Calculated properties

formula & case & theory & remark & result \\
\hline
gaseous Sb(NHMe)3 & name: tris(methylamido)antimony & binary-encounter-Bethe (BEB) theory on Hartree-Fock orbitals with an ωB97M-V threshold & this method missed its lab check & total electron-impact ionization cross section at the peak 19.8 Å² \\
gaseous AlCl3(OH2) & name: aquatrichloroaluminium & binary-encounter-Bethe (BEB) theory on G0W0 levels//ωB97X-D3(BJ) & this method missed its lab check & total electron-impact ionization cross section at the peak 15.2 Å² \\
gaseous GaMe2(OPh) & name: dimethyl(phenoxo)gallium & binary-encounter-Bethe (BEB) theory on Hartree-Fock orbitals with an ωB97M-V threshold & this method missed its lab check & total electron-impact ionization cross section at the peak 22.5 Å² \\
gaseous Ga(SH) & name: (sulfanyl)gallium & binary-encounter-Bethe (BEB) theory on Hartree-Fock orbitals with an ωB97M-V threshold & this method missed its lab check & total electron-impact ionization cross section at the peak 7.69 Å² \\
gaseous PbCl4 & name: lead tetrachloride & binary-encounter-Bethe (BEB) theory on G0W0 levels//ωB97X-D3(BJ) & this method missed its lab check; too low, as an outer core shell is left out & total electron-impact ionization cross section at the peak 16.7 Å² \\
gaseous Te(OH) & name: hydroxotellurium & binary-encounter-Bethe (BEB) theory on G0W0 levels//ωB97X-D3(BJ) & this method missed its lab check & total electron-impact ionization cross section at the peak 7.40 Å² \\
gaseous ZnMe(nBu) & name: butyl(methyl)zinc & binary-encounter-Bethe (BEB) theory on G0W0 levels//ωB97X-D3(BJ) & this method missed its lab check & total electron-impact ionization cross section at the peak 18.3 Å² \\
gaseous ZrS2 & name: zirconium disulfide & binary-encounter-Bethe (BEB) theory on G0W0 levels//ωB97X-D3(BJ) & not checked against measurements & total electron-impact ionization cross section at the peak 15.3 Å²; incident electron energy at maximum ionization cross section 54 eV \\
gaseous BCl3(NCMe) & name: (acetonitrile)trichloroboron & binary-encounter-Bethe (BEB) theory on Hartree-Fock orbitals with an ωB97M-V threshold & this method missed its lab check & total electron-impact ionization cross section at the peak 17.1 Å² \\
gaseous Rh(allyl)2 & name: bis(allyl)rhodium & binary-encounter-Bethe (BEB) theory on G0W0 levels//ωB97X-D3(BJ) & not checked against measurements & total electron-impact ionization cross section at the peak 24.3 Å²; incident electron energy at maximum ionization cross section 70 eV \\
gaseous InCl2 & name: indium dichloride & binary-encounter-Bethe (BEB) theory on G0W0 levels//ωB97X-D3(BJ) & this method missed its lab check & total electron-impact ionization cross section at the peak 11.2 Å² \\
gaseous GaH3 & name: gallium trihydride & binary-encounter-Bethe (BEB) theory on Hartree-Fock orbitals with an ωB97M-V threshold & this method missed its lab check & total electron-impact ionization cross section at the peak 4.51 Å² \\
gaseous TeOF2 & name: difluorooxotellurium & binary-encounter-Bethe (BEB) theory on G0W0 levels//ωB97X-D3(BJ) & this method missed its lab check & total electron-impact ionization cross section at the peak 7.79 Å² \\
gaseous P(vinyl)3 & name: trivinylphosphine & binary-encounter-Bethe (BEB) theory on Hartree-Fock orbitals with an ωB97M-V threshold & this method missed its lab check & total electron-impact ionization cross section at the peak 17.9 Å² \\
gaseous GeCl2(NMe2)2 & name: dichlorobis(dimethylamino)germane & binary-encounter-Bethe (BEB) theory on G0W0 levels//ωB97X-D3(BJ) & this method missed its lab check & total electron-impact ionization cross section at the peak 26.8 Å² \\
gaseous SnOBr2 & name: dibromooxotin & binary-encounter-Bethe (BEB) theory on G0W0 levels//ωB97X-D3(BJ) & this method missed its lab check & total electron-impact ionization cross section at the peak 13.5 Å² \\